Within PW91, Mn12Si3Ge [Pm-3m] (remark: doubtful: it includes the strain energy of another functional's geometry) is found to have an alloy formation enthalpy from the Fm-3m parent compounds Mn3Si and Mn3Ge of 1.518 meV atom⁻¹.